Task: estimate the HSE06 hybrid DFT result for Pca21-phase ZrO$_{2}$ doped with 12.5% La and 6.25% Ge (cation-site basis) and containing 3.12% compensating O vacancies (O-site basis) (no applied stress, random alloy modelled by one Zr$_{26}$La$_{4}$Ge$_{2}$O$_{62}$ SQS, single-domain, axis convention: 1 the longest axis, 3 parallel to P on the fluorite-referenced branch) (remark: not checked against measurements; the polar phase is strongly distorted; a more distorted form of the stress-free polar phase is lower).
Answer: elastic constant C$_{11}$ 224 GPa, elastic constant C$_{22}$ 333 GPa, elastic constant C$_{33}$ 335 GPa, elastic constant C$_{23}$ 120 GPa, elastic constant C$_{13}$ 81 GPa and elastic constant C$_{12}$ 102 GPa

Q: What does HSE06 hybrid DFT give for Pca21-phase ZrO$_{2}$ doped with 6.25% Al and 6.25% Y (cation-site basis) and containing 3.12% compensating O vacancies (O-site basis) (no applied stress, random alloy modelled by one Zr$_{28}$Al$_{2}$Y$_{2}$O$_{62}$ SQS, single-domain, axis convention: 1 the longest axis, 3 parallel to P on the fluorite-referenced branch) (remark: not checked against measurements; a more distorted form of the stress-free polar phase is lower)?
A: The elastic constant C$_{11}$ is 276 GPa, the elastic constant C$_{22}$ is 368 GPa, the elastic constant C$_{33}$ is 356 GPa, the elastic constant C$_{23}$ is 122 GPa, the elastic constant C$_{13}$ is 85 GPa and the elastic constant C$_{12}$ is 115 GPa.

Q: What does DFT (PBEsol) give for polar orthorhombic (Pca21) Hf0.5Zr0.5O2 with La on 3.12% of the cation sites, Y on 3.12% of the cation sites and compensating vacancies on 1.56% of the O sites (stress-free, one quasi-random Hf15Zr15LaYO63 cell, single domain, axis 1 the long one and 3 along the polarization as counted from fluorite) (remark: not checked against measurements)?
A: The elastic constant C$_{11}$ is 358 GPa, the elastic constant C$_{22}$ is 358 GPa, the elastic constant C$_{33}$ is 357 GPa, the elastic constant C$_{23}$ is 119 GPa, the elastic constant C$_{13}$ is 113 GPa and the elastic constant C$_{12}$ is 142 GPa.

Q: What does DFT-LDA give for polar orthorhombic (Pca21) ZrO2 with Sr on 3.12% of the cation sites and compensating vacancies on 1.56% of the O sites ((001) film at -1% biaxial strain, one quasi-random Zr31SrO63 cell, single domain, axis 1 the long one and 3 along the polarization as counted from fluorite) (remark: not checked against measurements)?
A: The elastic constant C$_{11}$ is 409 GPa, the elastic constant C$_{22}$ is 370 GPa, the elastic constant C$_{33}$ is 374 GPa, the elastic constant C$_{23}$ is 132 GPa, the elastic constant C$_{13}$ is 138 GPa and the elastic constant C$_{12}$ is 180 GPa.